Calculated properties

[r2SCAN] Fr4PdP2O8 (P-1): zz component of the P electric-field-gradient tensor in its principal axis system = 4.07 ×10²¹ V/m², η of the EFG at P = 0.80